rev-vdW-DF2 gives CH₃CHI adsorbate on Ru(0001) predosed with 1.3 dmbd per square nanometre (1.59 nm² cell, dmbd: 2,3-dimethylbutadiene) (remark: this method missed its lab check on clean surfaces) a formation energy (against CH4(g), HI(g) and H2(g)) of 1.98 eV. ωB97M-V//r²SCAN+rVV10 predicts that the reaction GaCH3(g) + H* → GaH(CH3)* (insertion in a surface bond) at a surface Ge atom on H-covered Ge(110) (1.36 nm² cell) (remark: not checked against measurements) has an activation barrier (from the adsorbed state) of 0.96 eV, a transition-state energy (relative to the separated reactants) of 0.76 eV, a reverse barrier of 2.05 eV and an overall barrier (largest rise from any state to a later one) of 0.96 eV. r²SCAN+rVV10 gives an isolated Al adatom on Al(111) with 0.25 ML of Mo substituted into the surface layer (remark: not checked against measurements; the saddle is unconfirmed; the slab's magnetism may be an artefact; the added element's arrangement is assumed) a hopping diffusion barrier in the easiest direction of 0.485 eV. PBEsol ΔSCF on r²SCAN geometries predicts that the strontium-hydrogen pair (Sr(Hf)–Hᵢ) in ordered Hf₀.₅Zr₀.₅O₂ [Pc] (polar orthorhombic phase, Hf and Zr in alternate (001) planes, charge -3, atom: Hf with 1 H at 2.06 Å and 7 O at 2.10 to 2.35 Å, 2.1 Å from the defect) (remark: such values missed their lab check, which had only other elements; the frozen core may make Hf's shifts 10 to 20% too large) has a core-level Hf 4f binding-energy shift (relative to the perfect crystal) of -0.50 eV. r²SCAN+rVV10 predicts that XeF₂* on bixbyite In₂O₃(111) fluorinated with 3.4 bridging F per nm² (adsorbed as the whole molecule, 0.56 per square nanometre) (remark: at best metastable, as a reacted form is lower in r2SCAN+rVV10) has a shortest bond from adsorbate F to surface In of 2.27 Å and a largest change in Xe-F bond length on adsorption of 0.089 Å. r²SCAN-D4/SMD//B3LYP-D4 predicts that the aqueous oxidation of the Si-H bond of SiH₂(GeH₃)-H (a SiGe cluster model) by H₂O₂ with HF (single-step oxidation, alternative to the lowest path found, 3 added explicit waters, 1 M preassembled etchant) (remark: this method missed its lab check) has a Gibbs energy barrier at 25 °C (largest rise from the reactants or any minimum reached first) of 101.8 kJ/mol. transition-state theory on r²SCAN+rVV10 predicts that an isolated Bi atom adsorbed on the clean α-Al₂O₃(0001) surface (remark: this method missed its lab check on barriers) has a rate per path of hopping in the easiest direction (25 °C) of 57000 s⁻¹, a rate per path of hopping in the easiest direction (100 °C) of 1.7e+06 s⁻¹, a rate per path of hopping in the easiest direction (250 °C) of 7.7e+07 s⁻¹ and a rate per path of hopping in the easiest direction (400 °C) of 6.5e+08 s⁻¹. r²SCAN predicts that wurtzite-phase CdS (P6_3mc) with an Br concentration of 2.8×10²⁰ cm⁻³ (1.39% of the S sites) (periodic doping, neutral charge state, lattice vectors held at pristine r2SCAN+rVV10 values, SOC off) (remark: not checked against measurements) has a Fermi level above the conduction band edge of 0.675 eV. r²SCAN on r²SCAN+rVV10 geometries predicts that an N atom (in C4H12NSi; bonded to 2 C and Si, and to Ta of the surface) of reacted SiMe2(NMe2)2 (split into C4H12NSi (on Ta) and C2H6N (on Ta)) on bare θ-TaN(0001), ending in Ta (coverage 1.12 per nm²) (remark: the surface is metastable, as it has a lower form; other products may be lower) has a Bader charge of N (ground state) of -1.49 e, a Bader charge of N (with the core hole, counting its charge) of -1.33 e and an adsorbate's gain of Bader electrons with the core hole (which overstates the charge transfer) of 0.65. RPBE//r²SCAN+rVV10 predicts that the etch step (*GeH)(*Si)2Si(OH) + H2O(g) + H2O(g) → (*GeH)(*Si)Si(OH)2 + *SiH + H2O(g) (H2O breaking the Si-Si back bond, with a second H2O as the proton's relay) on dimer-reconstructed (100) face of Si₀.₅Ge₀.₅ with OH bound to each dimer's silicon atom and H to its germanium partner, alternating sides along the row (initial coordination shell of Si: O at 1.66 Å, two Si at 2.35 and 2.36 Å, Ge at 2.47 Å, rupture of the 2.36 Å bond, supercell area 1.22 nm²) (remark: not checked against measurements; one random arrangement of the alloy) has a co-adsorption energy of both molecules before reaction (negative if bound) of -0.57 eV, a reaction energy (from the separated reactants to the separated products) of -0.03 eV, a reaction energy (from the separated reactants to the adsorbed products, before desorption) of -0.23 eV and a desorption energy of the gaseous product of 0.21 eV. LAK with a full core hole on r²SCAN geometries gives an O atom (neighbours Ga at 1.84 Å (which has 4 O), Ga at 1.86 Å (4 O), Zn at 1.98 Å (4 O)) in amorphous ternary oxide containing gallium and zinc in a mole ratio of 1 to 1 (melt-quench model no. 7, without defects, 1 eV smearing, energy calibration from the experimental ZnO peak position) (remark: not checked against measurements; a learned potential made the glass) a peak cross-section of the O K-edge absorption (1st of 2 peaks) of 1.11 Mb and a peak cross-section of the O K-edge absorption (2nd of 2 peaks) of 1.22 Mb. rev-vdW-DF2 gives an ordered monolayer of the thiol C10H5F17S (R-SH → RS* + ½ H2, R = 1H,1H,2H,2H-perfluorodecyl) on bare TiC(100) surface (remark: not checked against measurements; a small difference, which magnifies errors) a reaction energy per added molecule (on going from 2.68 to 3.06 per nm², negative if favourable) of -0.4 eV and a reaction energy per added molecule (on going from 3.06 to 3.57 per nm², negative if favourable) of -1.4 eV. HSE06+D3(BJ)//r²SCAN+rVV10 gives Rh_6/m-HfO₂(-111) with 2.3 terminal OH/nm² and 2.3 bridging OH/nm² (without surface reaction) (remark: the same calculation in r2SCAN+rVV10 missed its lab check) an energy of the heaped or upright form less the flat-lying form of -1.55 eV. DD-PBE0 on HSE06 geometries gives the sulfur-titanium pair (S(C)–Ti(Si)) in 4H-SiC (4H polytype, charge 0, spin 1, on the quasi-cubic site of C and the quasi-cubic site of Si, about C3v symmetry, nucleus: S with 3 Si at 2.16 to 2.17 Å and 1 Ti at 2.31 Å, part of the defect, 2.31 Å from the atom with the most spin) a quadrupole coupling eQVzz/h of ³³S of 9.53 MHz and a net spin on the atom (in its Voronoi cell) of 0.118 electrons. r²SCAN gives Ni-for-Al substitution at the Σ5 (310)[001] STGB of θ-CuAl₂ (substituted for the most compressed Al atom, one solute atom per 0.91 nm² of grain boundary) (remark: not checked against measurements) a segregation energy from a substitutional site in bulk CuAl2 (negative if bound) of -0.95 eV. r²SCAN-D4//ωB97X-D3(BJ) predicts that the reaction Ti(CH₃)Cl₃(g) + SiH₂Cl₂(g) → Ti(SiHCl₂)(CH₃)Cl₂(g) + HCl(g) (remark: not checked against measurements) has a reaction enthalpy at 298 K of 189.8 kJ/mol.